Relaxed structures from a DFT study of interstitial P in Ge4SeS3 (P-1)

They can include metastable forms and reference structures, such as a clean host or a free molecule. Learned potentials proposed many of the starting structures, and made any amorphous part.

A periodic cell (Ge32PS24Se8, charge -1), relaxed in r2SCAN+rVV10 with forces of up to 0.20 eV/Å left:
65
Lattice="2.3529 -11.3034 -0.0003 -11.5463 -0.0593 -0.0006 -3.515 2.8268 -10.6645" pbc="T T T"
Ge -10.305 -4.626 -9.719
Ge -6.739 -7.509 -9.53
Ge -4.415 -4.631 -9.454
Ge -12.55 -7.472 -9.424
Ge -8.014 -1.805 -9.439
Ge -2.246 -1.761 -9.419
Ge -11.417 0.933 -9.391
S -9.12 -7.947 -9.254
S -6.784 -5.084 -9.254
Ge -5.689 1.024 -9.345
S -3.387 -7.846 -9.111
S -12.615 -5.064 -9.059
S -10.373 -2.267 -9.111
S -4.62 -2.201 -9.108
S -13.843 0.602 -9.083
S -8.099 0.611 -9.07
P -9.413 -5.299 -7.57
S -4.093 -4.984 -7.129
Se -6.31 -7.813 -7.011
Se -0.477 -7.802 -6.954
Se -7.509 -2.226 -6.969
S -5.152 0.61 -7.013
S -11.053 0.81 -7.049
Ge -9.464 -7.629 -6.886
Ge -7.174 -4.757 -6.896
Se -1.752 -2.122 -6.901
Ge -3.822 -7.33 -6.764
Ge -1.556 -4.668 -6.681
Ge -10.742 -1.812 -6.733
Ge -5.003 -1.807 -6.742
Ge -8.684 0.97 -6.708
Ge -2.759 0.981 -6.72
S -10.58 -4.279 -6.246
Ge -7.687 -6.766 -4.085
Ge -9.913 -9.57 -4.017
Ge -4.133 -9.542 -4.009
Ge -1.929 -6.743 -3.956
Ge -5.285 -3.874 -3.985
Ge -3.048 -1.152 -3.998
Ge -8.865 -1.169 -3.949
S -7.533 -9.18 -3.76
Se -5.177 -6.401 -3.812
S -1.765 -9.164 -3.684
Se -10.97 -6.428 -3.704
Ge -11.11 -3.886 -3.712
Se -12.097 -0.796 -3.738
Se -6.35 -0.761 -3.746
S -8.706 -3.55 -3.552
S -2.904 -3.538 -3.64
S -4.644 -9.178 -1.657
S -8.076 -6.378 -1.692
S 1.182 -9.174 -1.636
S -2.29 -6.343 -1.584
S -5.753 -3.558 -1.602
S -9.269 -0.69 -1.593
S -3.455 -0.698 -1.615
Ge -7.045 -9.56 -1.385
Ge -1.206 -9.583 -1.336
Ge -10.441 -6.816 -1.253
Ge -4.697 -6.771 -1.288
S -0.022 -3.482 -1.337
Ge -5.819 -1.142 -1.255
Ge -8.14 -3.98 -1.248
Ge -2.425 -3.928 -1.234
Ge -11.634 -1.103 -1.204

A periodic cell (Ge32PS24Se8, charge +1), relaxed in r2SCAN+rVV10 with forces of up to 0.14 eV/Å left:
65
Lattice="2.3529 -11.3034 -0.0003 -11.5463 -0.0593 -0.0006 -3.515 2.8268 -10.6645" pbc="T T T"
Ge -11.555 1.062 -9.563
Ge -8.045 -1.773 -9.514
Ge -6.847 -7.413 -9.41
Ge -1.142 -7.348 -9.415
Ge -10.417 -4.561 -9.381
Ge -2.273 -1.741 -9.4
Ge -5.811 1.145 -9.45
Ge -4.655 -4.527 -9.306
S -10.437 -2.128 -9.215
S -8.19 0.641 -9.181
S -9.223 -7.861 -9.116
S -3.515 -7.712 -9.146
S -12.822 -4.998 -9.121
S -4.664 -2.08 -9.076
S -13.897 0.625 -9.058
S -7.062 -5.029 -9.008
S -10.809 0.53 -7.183
S -5.605 0.831 -7.08
S -4.122 -4.913 -6.983
S -10.114 -4.602 -6.994
Se -7.572 -2.135 -6.98
Se -6.33 -7.867 -6.937
Se -0.635 -7.702 -6.934
Se -1.705 -2.105 -6.931
Ge -9.595 -7.282 -6.776
Ge -3.871 -7.32 -6.752
Ge -10.684 -2.095 -6.798
Ge -8.206 0.935 -6.766
Ge -7.692 -4.653 -6.66
Ge -1.722 -4.614 -6.727
Ge -5.118 -1.551 -6.742
Ge -2.931 1.003 -6.698
P -9.807 -9.631 -6.133
Ge -4.089 -9.528 -4.016
Ge -7.652 -6.839 -3.979
Ge -1.91 -6.742 -4.027
Ge -11.062 -3.959 -4.01
Ge -5.342 -3.854 -4.009
Ge -8.815 -1.164 -3.981
Ge -3.105 -1.087 -3.964
Ge -9.46 -9.895 -3.799
Se -10.925 -6.483 -3.811
Se -5.18 -6.387 -3.755
Se -6.296 -0.751 -3.785
S -1.722 -9.15 -3.726
S -8.687 -3.573 -3.712
S -2.965 -3.478 -3.696
Se -12.031 -0.955 -3.708
S -7.301 -9.288 -3.581
S 1.199 -9.168 -1.779
S -4.513 -9.186 -1.619
S -8.084 -6.371 -1.616
S -2.312 -6.307 -1.627
S 0.011 -3.594 -1.614
S -5.798 -3.523 -1.633
S -3.463 -0.658 -1.578
S -9.143 -0.804 -1.527
Ge -1.232 -9.551 -1.373
Ge -10.447 -6.781 -1.319
Ge -4.663 -6.763 -1.255
Ge -8.183 -3.949 -1.343
Ge -2.408 -3.907 -1.332
Ge -5.848 -1.108 -1.272
Ge -6.847 -9.678 -1.148
Ge -11.53 -1.261 -1.149

A periodic cell (Ge32PS24Se8, charge +1, atomic moments summing to 1.3 μB), relaxed in r2SCAN+rVV10:
65
Lattice="2.3529 -11.3034 -0.0003 -11.5463 -0.0593 -0.0006 -3.515 2.8268 -10.6645" pbc="T T T"
Ge -11.578 1.087 -9.75
Ge -1.195 -7.315 -9.503
Ge -7.992 -1.812 -9.518
Ge -6.842 -7.423 -9.426
Ge -10.375 -4.621 -9.398
Ge -2.25 -1.766 -9.417
Ge -5.716 1.1 -9.434
Ge -4.599 -4.557 -9.325
S -9.25 -7.853 -9.176
S -10.394 -2.203 -9.221
S -8.087 0.615 -9.196
S -3.53 -7.767 -9.101
S -12.781 -4.981 -9.073
S -4.629 -2.122 -9.072
S -13.885 0.624 -9.125
S -6.998 -5.03 -9.029
S -10.731 0.45 -7.391
S -5.454 0.748 -7.051
S -4.08 -4.95 -6.985
S -9.977 -4.74 -6.994
Se -7.537 -2.144 -6.984
Se -6.349 -7.871 -6.937
Se -0.635 -7.719 -6.942
Ge -9.675 -7.402 -6.868
Se -1.676 -2.107 -6.929
Ge -10.662 -2.127 -6.833
Ge -8.205 0.937 -6.81
Ge -2.797 1.07 -6.811
Ge -3.872 -7.351 -6.712
Ge -7.562 -4.65 -6.668
Ge -1.695 -4.626 -6.684
Ge -5.067 -1.627 -6.719
P -12.01 1.553 -6.215
Ge -4.097 -9.518 -3.972
Ge -7.701 -6.792 -3.951
Ge -1.898 -6.769 -3.971
Ge -11.076 -3.946 -3.985
Ge -5.325 -3.873 -4.002
Ge -8.839 -1.136 -4.004
Ge -3.12 -1.073 -3.95
Se -6.327 -0.749 -3.773
Ge -9.806 -9.641 -3.743
Se -10.927 -6.479 -3.735
Se -5.194 -6.402 -3.744
S -8.705 -3.54 -3.704
S -2.957 -3.476 -3.681
Se -12.111 -0.807 -3.732
S -7.506 -9.208 -3.591
S -1.729 -9.157 -3.635
S -4.594 -9.18 -1.605
S -8.093 -6.348 -1.578
S -2.312 -6.312 -1.591
S -5.796 -3.529 -1.63
S -0.014 -3.514 -1.615
S -9.23 -0.728 -1.594
S -3.47 -0.666 -1.563
S 1.136 -9.118 -1.396
Ge -4.676 -6.76 -1.251
Ge -8.182 -3.933 -1.347
Ge -2.413 -3.898 -1.324
Ge -5.848 -1.117 -1.278
Ge -6.96 -9.601 -1.241
Ge -1.276 -9.547 -1.238
Ge -10.477 -6.739 -1.212
Ge -11.622 -1.172 -1.245

A periodic cell (Ge32PS24Se8, charge +3), relaxed in r2SCAN+rVV10 with forces of up to 0.11 eV/Å left:
65
Lattice="2.3529 -11.3034 -0.0003 -11.5463 -0.0593 -0.0006 -3.515 2.8268 -10.6645" pbc="T T T"
Ge -12.678 -7.376 -10.555
Ge -6.889 -7.394 -9.487
Ge -2.323 -1.766 -9.459
Ge -8.056 -1.756 -9.404
Ge -11.441 0.967 -9.393
Ge -10.146 -4.72 -9.294
Ge -5.596 0.947 -9.325
S -3.149 -7.77 -9.152
S -12.647 -5.291 -9.212
Ge -4.625 -4.547 -9.211
S -13.858 0.612 -9.154
S -9.248 -7.901 -9.135
S -7.052 -4.959 -9.111
S -10.425 -2.294 -9.103
S -4.718 -2.115 -9.105
S -8.022 0.682 -9.091
P -2.051 -6.531 -7.754
Se -6.493 -7.778 -6.953
S -9.838 -5.091 -6.957
S -10.89 0.552 -7.043
S -5.147 0.699 -6.998
Se -7.583 -2.116 -6.919
Se -1.812 -2.036 -6.936
Se -0.502 -7.851 -6.765
Ge -9.507 -7.474 -6.767
Ge -2.756 0.876 -6.795
S -4.446 -4.68 -6.725
Ge -7.469 -4.635 -6.656
Ge -10.798 -1.862 -6.744
Ge -5.07 -1.721 -6.695
Ge -8.522 0.989 -6.722
Ge -4.297 -7.022 -5.99
Ge -2.164 -4.338 -5.943
Ge -9.748 -9.653 -4.162
Ge -4.053 -9.503 -3.965
Ge -7.748 -6.801 -3.964
Ge -11.069 -3.944 -3.993
Ge -8.834 -1.136 -4.049
Ge -3.083 -1.016 -3.973
Ge -1.848 -6.796 -3.88
Ge -5.458 -3.783 -3.947
Se -12.068 -0.847 -3.837
Se -6.32 -0.701 -3.777
S -7.43 -9.226 -3.741
Se -10.913 -6.466 -3.717
Se -5.245 -6.318 -3.66
S -8.711 -3.549 -3.706
S -3.009 -3.461 -3.688
S -1.686 -9.175 -3.64
S 1.188 -9.153 -1.72
S -9.178 -0.754 -1.663
S -4.5 -9.223 -1.575
S -8.075 -6.354 -1.6
S 0.029 -3.571 -1.593
S -5.81 -3.517 -1.572
S -3.437 -0.694 -1.587
S -2.221 -6.351 -1.505
Ge -6.883 -9.646 -1.428
Ge -11.548 -1.229 -1.401
Ge -1.231 -9.596 -1.299
Ge -8.203 -3.92 -1.321
Ge -5.835 -1.1 -1.256
Ge -10.43 -6.747 -1.247
Ge -2.335 -3.95 -1.226
Ge -4.527 -6.835 -1.015

A periodic cell (Ge32PS24Se8, atomic moments summing to 0.7 μB), relaxed in r2SCAN+rVV10 with forces of up to 0.11 eV/Å left:
65
Lattice="2.3529 -11.3034 -0.0003 -11.5463 -0.0593 -0.0006 -3.515 2.8268 -10.6645" pbc="T T T"
Ge -2.25 -1.789 -9.48
Ge -12.591 -7.455 -9.431
Ge -6.848 -7.392 -9.432
Ge -10.316 -4.62 -9.36
Ge -8.059 -1.758 -9.431
Ge -11.439 1.023 -9.45
Ge -5.714 1.053 -9.421
Ge -4.537 -4.607 -9.344
S -13.849 0.593 -9.337
S -9.217 -7.86 -9.111
S -12.699 -5.036 -9.078
S -10.424 -2.205 -9.085
S -4.627 -2.192 -9.098
S -8.111 0.659 -9.087
S -3.423 -7.841 -9.037
S -6.92 -4.994 -9.041
S -10.964 0.632 -7.055
S -5.158 0.653 -7.1
Se -0.554 -7.771 -6.973
S -9.77 -5.042 -7.006
S -3.995 -5.018 -6.989
Se -1.784 -2.093 -6.956
Ge -2.762 0.995 -6.971
Se -6.349 -7.789 -6.94
Se -7.535 -2.124 -6.942
Ge -9.592 -7.453 -6.73
Ge -3.835 -7.419 -6.652
Ge -7.409 -4.646 -6.674
Ge -1.617 -4.624 -6.704
Ge -10.826 -1.757 -6.705
Ge -5.018 -1.737 -6.727
Ge -8.589 0.984 -6.722
S -0.884 -9.906 -4.391
Ge -9.929 -9.541 -3.951
Ge -7.679 -6.864 -3.962
Ge -11.107 -3.89 -3.982
Ge -5.188 -3.886 -4.017
Ge -8.887 -1.117 -3.958
Ge -3.138 -1.101 -3.924
Ge -4.36 -9.468 -3.763
Ge -2.053 -6.559 -3.795
Se -12.144 -0.768 -3.78
Se -11.052 -6.412 -3.729
Se -5.19 -6.404 -3.713
S -2.814 -3.71 -3.671
S -8.714 -3.526 -3.69
Se -6.386 -0.67 -3.718
S -7.383 -9.227 -3.617
P -2.092 -8.9 -3.106
S 1.15 -9.148 -1.592
S -8.109 -6.37 -1.604
S -5.763 -3.516 -1.643
S -0.018 -3.506 -1.615
S -9.267 -0.702 -1.594
S -3.486 -0.673 -1.539
S -4.738 -9.112 -1.427
S -2.392 -6.248 -1.439
Ge -8.167 -3.938 -1.359
Ge -7.116 -9.576 -1.255
Ge -10.484 -6.782 -1.252
Ge -2.438 -3.825 -1.312
Ge -4.783 -6.671 -1.176
Ge -11.624 -1.156 -1.249
Ge -5.864 -1.114 -1.236
Ge -1.146 -9.625 -0.932

A periodic cell (Ge32PS24Se8, charge +2, atomic moments summing to 0.6 μB), relaxed in r2SCAN+rVV10:
65
Lattice="2.3529 -11.3034 -0.0003 -11.5463 -0.0593 -0.0006 -3.515 2.8268 -10.6645" pbc="T T T"
Ge -11.572 1.073 -9.591
Ge -8.045 -1.762 -9.511
Ge -5.791 1.134 -9.461
Ge -6.847 -7.399 -9.417
Ge -1.158 -7.342 -9.449
Ge -10.402 -4.568 -9.417
Ge -2.285 -1.763 -9.411
Ge -4.62 -4.544 -9.337
S -10.445 -2.142 -9.2
S -8.168 0.658 -9.152
S -9.249 -7.839 -9.128
S -3.522 -7.738 -9.138
S -12.794 -4.998 -9.122
S -4.663 -2.108 -9.075
S -13.909 0.625 -9.08
S -7.018 -5.008 -9.027
S -10.805 0.519 -7.115
S -5.494 0.769 -7.065
S -4.096 -4.927 -6.995
S -10.011 -4.704 -7.002
Se -7.575 -2.117 -6.977
Se -6.351 -7.835 -6.933
Se -0.67 -7.695 -6.948
Se -1.711 -2.105 -6.933
Ge -9.697 -7.275 -6.819
Ge -10.71 -2.121 -6.807
Ge -8.213 0.991 -6.754
Ge -2.948 1.062 -6.762
Ge -3.877 -7.319 -6.742
Ge -7.581 -4.615 -6.672
Ge -1.715 -4.619 -6.722
Ge -5.108 -1.63 -6.733
P -9.816 -9.63 -6.09
Ge -4.096 -9.536 -4.012
Ge -7.672 -6.8 -3.969
Ge -1.927 -6.732 -4.004
Ge -11.06 -3.959 -4.006
Ge -5.339 -3.864 -3.999
Ge -8.804 -1.169 -3.972
Ge -3.124 -1.088 -3.957
Ge -9.474 -9.9 -3.752
Se -10.935 -6.483 -3.808
Se -5.188 -6.395 -3.754
Se -6.291 -0.759 -3.781
S -1.731 -9.146 -3.729
S -8.686 -3.57 -3.705
S -2.964 -3.476 -3.694
Se -12.044 -0.956 -3.712
S -7.329 -9.254 -3.578
S 1.177 -9.164 -1.758
S -4.518 -9.186 -1.615
S -8.088 -6.358 -1.607
S -2.312 -6.309 -1.617
S 0.01 -3.599 -1.613
S -5.794 -3.527 -1.619
S -3.471 -0.657 -1.58
S -9.148 -0.791 -1.53
Ge -1.257 -9.546 -1.38
Ge -10.453 -6.763 -1.322
Ge -4.666 -6.763 -1.258
Ge -8.179 -3.938 -1.341
Ge -2.412 -3.906 -1.334
Ge -5.851 -1.111 -1.276
Ge -11.538 -1.27 -1.159
Ge -6.849 -9.664 -1.149

A periodic cell (Ge32PS24Se8, charge +3), relaxed in r2SCAN+rVV10:
65
Lattice="2.3529 -11.3034 -0.0003 -11.5463 -0.0593 -0.0006 -3.515 2.8268 -10.6645" pbc="T T T"
Ge -4.87 -4.379 -10.045
Ge -2.522 -1.46 -9.999
Ge -1.041 -7.594 -9.379
Ge -6.843 -7.435 -9.438
Ge -8.064 -1.718 -9.416
Ge -11.488 1 -9.361
Ge -5.787 1.061 -9.363
Ge -10.101 -4.651 -9.311
S -4.872 -1.994 -9.311
S -12.575 -5.164 -9.203
S -7.053 -5.001 -9.163
S -9.194 -7.895 -9.082
S -3.418 -7.834 -9.095
S -10.403 -2.263 -9.112
S -8.159 0.689 -9.063
S -13.926 0.756 -9.115
P -2.605 -3.962 -8.422
S -9.732 -5.057 -6.958
S -10.997 0.556 -7.005
S -5.235 0.678 -7.024
Se -0.566 -7.775 -6.866
Se -6.305 -7.728 -6.937
S -3.683 -5.027 -6.868
Se -1.738 -2.32 -6.913
Se -7.607 -2.107 -6.939
Ge -5.108 -1.709 -6.821
Ge -3.746 -7.56 -6.717
Ge -9.56 -7.488 -6.717
Ge -7.355 -4.642 -6.733
Ge -10.697 -1.848 -6.743
Ge -8.629 1.023 -6.68
Ge -2.831 0.973 -6.718
Ge -1.804 -4.422 -5.386
Ge -9.869 -9.588 -4.036
Ge -4.161 -9.499 -3.981
Ge -7.643 -6.805 -4.027
Ge -8.87 -1.114 -3.97
Ge -1.807 -6.839 -3.888
Ge -10.968 -3.951 -3.861
Ge -5.431 -3.852 -3.943
Ge -3.113 -1.026 -3.942
Se -12.14 -0.822 -3.754
Se -6.361 -0.714 -3.76
S -7.505 -9.198 -3.709
S -1.735 -9.189 -3.677
Se -10.882 -6.46 -3.692
Se -5.145 -6.357 -3.745
S -8.649 -3.548 -3.641
S -3.033 -3.458 -3.546
S -4.617 -9.171 -1.616
S 1.211 -9.212 -1.644
S -8.01 -6.387 -1.629
S -5.812 -3.5 -1.576
S -9.247 -0.683 -1.605
S -3.501 -0.641 -1.567
S -2.337 -6.318 -1.502
S -0.004 -3.439 -1.456
Ge -7.002 -9.567 -1.333
Ge -1.175 -9.56 -1.336
Ge -10.325 -6.892 -1.254
Ge -8.156 -3.979 -1.291
Ge -11.603 -0.991 -1.254
Ge -4.786 -6.789 -1.245
Ge -5.904 -1.057 -1.247
Ge -2.385 -3.876 -0.904

A periodic cell (Ge32PS24Se8, charge +3), relaxed in r2SCAN+rVV10:
65
Lattice="2.3529 -11.3034 -0.0003 -11.5463 -0.0593 -0.0006 -3.515 2.8268 -10.6645" pbc="T T T"
Ge -11.649 1.163 -10.503
Ge -1.219 -7.341 -9.443
Ge -13.739 -1.85 -9.359
Ge -7.939 -1.862 -9.441
Ge -6.799 -7.485 -9.335
Ge -10.299 -4.767 -9.312
Ge -4.576 -4.579 -9.327
Ge -5.589 1.074 -9.32
S -10.337 -2.36 -9.164
S -9.307 -8.081 -9.095
S -3.582 -7.802 -9.083
S -6.975 -5.058 -9.051
S -12.763 -4.977 -9.107
S -4.594 -2.131 -9.076
S -7.934 0.589 -9.131
S -13.641 0.707 -9.078
P -12.346 1.746 -7.613
S -10.701 0.402 -7.537
S -4.069 -4.968 -6.984
Se -6.454 -7.857 -6.886
S -9.854 -4.904 -6.898
Se -7.469 -2.203 -6.937
Se -1.731 -2.047 -6.911
S -5.296 0.68 -6.896
Se -0.845 -7.589 -6.829
Ge -10.754 -1.952 -6.812
Ge -8.445 0.96 -6.774
Ge -3.937 -7.373 -6.679
Ge -7.417 -4.724 -6.669
Ge -1.694 -4.606 -6.692
Ge -4.968 -1.74 -6.691
Ge -10.034 -7.132 -5.982
Ge -3.24 1.332 -5.869
Ge -8.704 -1.247 -4.166
Ge -4.27 -9.544 -3.966
Ge -7.677 -6.803 -3.951
Ge -2.015 -6.65 -3.981
Ge -5.271 -3.867 -4.035
Ge -11.052 -3.826 -3.972
Ge -3.03 -1.096 -3.977
Ge -9.91 -9.52 -3.859
Se -5.18 -6.401 -3.756
Se -6.269 -0.762 -3.755
Se -12.077 -0.717 -3.817
S -7.543 -9.209 -3.681
S -1.858 -9.098 -3.7
Se -11.008 -6.359 -3.672
S -8.634 -3.61 -3.727
S -2.893 -3.478 -3.697
S -9.284 -0.678 -1.71
S -4.633 -9.197 -1.601
S -8.01 -6.414 -1.561
S -2.298 -6.312 -1.603
S -5.714 -3.578 -1.64
S 0.021 -3.49 -1.6
S -3.372 -0.681 -1.592
S 1.193 -9.169 -1.488
Ge -8.092 -4.003 -1.413
Ge -7.013 -9.526 -1.329
Ge -4.673 -6.758 -1.251
Ge -2.382 -3.89 -1.315
Ge -5.732 -1.182 -1.303
Ge -0.144 -1.085 -1.319
Ge -1.18 -9.598 -1.211
Ge -10.333 -6.825 -1.044

A periodic cell (Ge32PS24Se8, charge +2, atomic moments summing to 0.6 μB), relaxed in r2SCAN+rVV10 with forces of up to 0.25 eV/Å left:
65
Lattice="2.3529 -11.3034 -0.0003 -11.5463 -0.0593 -0.0006 -3.515 2.8268 -10.6645" pbc="T T T"
Ge -2.284 -1.749 -9.487
Ge -6.918 -7.41 -9.407
Ge -1.128 -7.4 -9.384
Ge -4.57 -4.604 -9.365
Ge -8.073 -1.745 -9.434
Ge -11.535 1.037 -9.352
Ge -10.291 -4.661 -9.344
S -4.663 -2.164 -9.183
S -9.3 -7.855 -9.067
S -12.701 -5.064 -9.064
S -6.958 -4.984 -9.064
S -10.414 -2.221 -9.088
S -13.937 0.613 -9.119
Ge -6.195 1.419 -9.064
S -3.6 -7.655 -8.935
S -8.333 0.733 -8.936
S -5.25 0.649 -7.148
S -9.799 -5.037 -6.982
S -4.05 -4.894 -6.972
Se -7.544 -2.127 -6.954
S -11.113 0.627 -6.971
Se -0.63 -7.782 -6.9
Se -6.491 -7.712 -6.858
Se -1.759 -2.139 -6.923
Ge -5.053 -1.799 -6.837
Ge -2.833 1.024 -6.778
Ge -9.651 -7.443 -6.672
Ge -7.427 -4.659 -6.673
Ge -1.64 -4.66 -6.691
Ge -10.802 -1.788 -6.712
Ge -4.014 -7.252 -6.467
Ge -8.798 1.083 -6.478
Ge -2.864 -1.236 -4.269
Ge -4.134 -9.506 -3.992
Ge -1.836 -6.807 -3.997
Ge -10.992 -3.935 -4.005
Ge -8.745 -1.179 -4.045
Ge -9.924 -9.557 -3.915
Ge -7.648 -6.778 -3.912
Ge -5.253 -3.859 -3.947
Se -10.869 -6.455 -3.761
Se -6.238 -0.725 -3.846
S -1.745 -9.222 -3.748
Se -5.116 -6.367 -3.69
S -8.621 -3.584 -3.711
S -2.837 -3.574 -3.656
Se -12.003 -0.789 -3.699
S -7.547 -9.2 -3.636
S -3.589 -0.586 -1.745
S -4.592 -9.203 -1.602
S 1.086 -9.118 -1.56
S -2.112 -6.679 -1.566
S -8.023 -6.383 -1.555
S 0.127 -3.581 -1.586
S -5.797 -3.472 -1.591
S -8.922 -0.779 -1.641
Ge -1.333 -9.242 -1.351
Ge -2.279 -4.069 -1.367
Ge -6.939 -9.684 -1.293
Ge -10.406 -6.768 -1.252
Ge -8.168 -3.967 -1.329
Ge -11.418 -1.208 -1.263
Ge -6.109 -1.093 -1.328
Ge -4.526 -6.825 -1.197
P -2.248 -1.709 -0.666

A periodic cell (Ge32PS24Se8, charge +2, atomic moments summing to 0.6 μB), relaxed in r2SCAN+rVV10 with forces of up to 0.19 eV/Å left:
65
Lattice="2.3529 -11.3034 -0.0003 -11.5463 -0.0593 -0.0006 -3.515 2.8268 -10.6645" pbc="T T T"
Ge -4.562 -4.604 -9.484
Ge -6.842 -7.487 -9.42
Ge -1.05 -7.474 -9.399
Ge -10.238 -4.767 -9.382
Ge -7.981 -1.765 -9.411
Ge -5.754 1.024 -9.366
Ge -2.346 -1.744 -9.334
Ge -11.544 1.009 -9.288
S -9.234 -7.893 -9.063
S -3.446 -7.877 -9.089
S -12.62 -5.108 -9.053
S -6.914 -5.039 -9.114
S -4.711 -2.196 -9.096
S -8.159 0.634 -9.073
S -10.37 -2.28 -9.04
S -13.937 0.591 -9.02
S -3.858 -5.106 -7.057
S -9.735 -5.059 -7.015
S -11.027 0.647 -6.954
S -5.231 0.625 -6.981
Se -6.352 -7.791 -6.929
Se -0.568 -7.795 -6.89
Se -1.81 -2.151 -6.884
Se -7.569 -2.143 -6.948
Ge -7.39 -4.665 -6.776
Ge -9.586 -7.473 -6.664
Ge -3.805 -7.54 -6.722
Ge -1.47 -4.689 -6.705
Ge -5.091 -1.758 -6.726
Ge -8.622 0.989 -6.693
Ge -10.912 -1.712 -6.563
Ge -2.85 0.987 -6.633
Ge -4.859 -4.138 -4.843
Ge -9.84 -9.531 -3.95
Ge -4.118 -9.459 -3.999
Ge -1.823 -6.783 -3.939
Ge -11.266 -3.929 -3.882
S -8.879 -3.208 -3.883
Ge -3.142 -1.107 -3.938
Ge -8.997 -0.76 -3.916
Ge -7.591 -6.591 -3.815
Se -5.026 -6.489 -3.834
Se -6.446 -0.691 -3.777
S -1.726 -9.172 -3.665
Se -10.852 -6.404 -3.702
S -2.853 -3.508 -3.674
Se -12.177 -0.769 -3.722
S -7.478 -9.217 -3.609
P -7.033 -4.076 -3.425
S -4.593 -9.168 -1.6
S 1.166 -9.187 -1.586
S -2.212 -6.367 -1.557
S -6.143 -3.477 -1.621
S -3.593 -0.694 -1.584
S -0.016 -3.506 -1.525
S -9.285 -0.702 -1.529
S -8.045 -6.494 -1.393
Ge -7.004 -9.567 -1.264
Ge -1.231 -9.574 -1.315
Ge -4.599 -6.748 -1.277
Ge -2.403 -3.951 -1.26
Ge -6.016 -0.931 -1.297
Ge -10.443 -6.859 -1.196
Ge -0.118 -1.066 -1.219
Ge -8.089 -4.289 -0.318

A periodic cell (Ge32PS24Se8, charge +1), relaxed in r2SCAN+rVV10 with forces of up to 0.13 eV/Å left:
65
Lattice="2.3529 -11.3034 -0.0003 -11.5463 -0.0593 -0.0006 -3.515 2.8268 -10.6645" pbc="T T T"
Ge -4.65 -4.434 -9.993
Ge -8.25 -1.588 -9.618
Ge -6.748 -7.626 -9.388
Ge -12.486 -7.547 -9.398
Ge -10.244 -4.647 -9.392
Ge -2.353 -1.73 -9.415
S -6.944 -5.053 -9.347
Ge -11.586 0.914 -9.265
Ge -5.766 1.029 -9.304
S -3.345 -7.856 -9.183
S -4.734 -2.163 -9.157
S -9.128 -7.967 -9.062
S -12.593 -5.103 -9.07
S -10.503 -2.264 -9.029
S -14.021 0.603 -8.971
S -8.243 0.785 -9.037
S -3.924 -5.189 -7.605
Ge -7.328 -4.383 -7.233
Se -6.251 -7.792 -6.873
Se -0.443 -7.753 -6.882
S -9.49 -5.115 -6.942
Se -1.865 -2.173 -6.914
Se -7.628 -2.038 -6.941
S -11.057 0.568 -6.918
S -5.459 1.03 -6.91
Ge -3.632 -7.777 -6.799
Ge -1.644 -4.68 -6.765
Ge -5.053 -1.88 -6.785
Ge -9.419 -7.58 -6.699
Ge -10.888 -1.838 -6.63
Ge -8.649 0.975 -6.642
Ge -3.036 1.016 -6.591
P -5.211 -4.288 -6.228
Ge -9.94 -9.604 -3.956
Ge -1.936 -6.774 -3.99
Ge -4.176 -9.557 -3.937
Ge -7.74 -6.805 -3.911
Ge -11.115 -3.937 -3.92
Ge -8.895 -1.183 -3.894
Ge -3.153 -1.115 -3.933
S -1.794 -9.165 -3.653
Se -10.982 -6.462 -3.706
Se -5.228 -6.418 -3.678
Ge -5.465 -3.896 -3.702
Se -12.165 -0.827 -3.701
Se -6.369 -0.785 -3.69
S -7.575 -9.207 -3.631
S -8.753 -3.574 -3.578
S -3.064 -3.534 -3.64
S -4.661 -9.2 -1.584
S 1.136 -9.193 -1.591
S -2.403 -6.303 -1.597
S -0.093 -3.534 -1.571
S -8.081 -6.391 -1.535
S -9.281 -0.749 -1.531
S -3.518 -0.699 -1.542
Ge -7.036 -9.63 -1.283
Ge -1.244 -9.591 -1.314
Ge -2.498 -3.871 -1.307
S -5.886 -3.497 -1.253
Ge -10.446 -6.848 -1.24
Ge -4.79 -6.783 -1.24
Ge -8.303 -3.961 -1.184
Ge -0.12 -1.113 -1.207
Ge -5.907 -1.047 -1.183

A periodic cell (Ge32PS24Se8, charge +1), relaxed in r2SCAN+rVV10 with forces of up to 0.15 eV/Å left:
65
Lattice="2.3529 -11.3034 -0.0003 -11.5463 -0.0593 -0.0006 -3.515 2.8268 -10.6645" pbc="T T T"
P -8.158 -4.01 -9.944
Ge -1.204 -7.181 -9.453
Ge -8.132 -1.606 -9.463
Ge -10.475 -4.651 -9.375
Ge -2.257 -1.714 -9.395
Ge -5.917 1.123 -9.371
Ge -6.72 -7.754 -9.345
Ge -4.217 -4.659 -9.256
Ge -11.511 0.995 -9.333
S -9.146 -7.9 -9.096
S -3.501 -7.791 -9.067
S -4.601 -2.257 -9.097
S -10.552 -2.155 -9.111
S -13.919 0.652 -9.099
S -1.616 -4.826 -9.014
S -8.325 1.086 -9.016
S -6.82 -5.111 -8.857
S -9.826 -5.005 -7.053
Se -0.579 -7.702 -6.987
Se -7.604 -2.088 -7.007
S -11.04 0.646 -6.963
S -5.235 0.636 -7.039
Se -1.827 -2.05 -6.878
Se -6.378 -7.681 -6.792
Ge -9.604 -7.408 -6.758
S -4.116 -5 -6.835
Ge -5.073 -1.768 -6.764
Ge -2.845 1.053 -6.757
Ge -3.856 -7.406 -6.673
Ge -10.848 -1.767 -6.734
Ge -1.739 -4.578 -6.623
Ge -8.672 1.071 -6.63
Ge -7.53 -4.566 -6.515
Ge -3.964 -9.661 -4.227
Ge -1.716 -6.874 -4.204
Ge -9.914 -9.546 -4.004
Ge -11.099 -3.871 -3.968
Ge -8.887 -1.114 -3.961
Ge -3.082 -1.104 -3.969
Ge -7.705 -6.776 -3.879
Ge -5.306 -3.833 -3.87
S -1.613 -9.265 -3.781
Se -10.822 -6.403 -3.754
Se -6.343 -0.84 -3.755
S -7.534 -9.17 -3.679
Se -12.126 -0.759 -3.729
Se -5.156 -6.39 -3.577
S -8.74 -3.504 -3.643
S -2.94 -3.513 -3.645
S -4.457 -9.386 -1.774
S -2.047 -6.431 -1.735
S 1.193 -9.146 -1.607
S -0.035 -3.474 -1.581
S -9.265 -0.676 -1.581
S -3.46 -0.699 -1.582
Ge -4.168 -7.163 -1.533
S -8.045 -6.348 -1.525
S -5.79 -3.542 -1.513
Ge -6.957 -9.581 -1.339
Ge -1.204 -9.566 -1.345
Ge -2.388 -3.946 -1.298
Ge -10.421 -6.791 -1.238
Ge -8.191 -3.918 -1.234
Ge -11.657 -1.103 -1.228
Ge -5.828 -1.119 -1.233
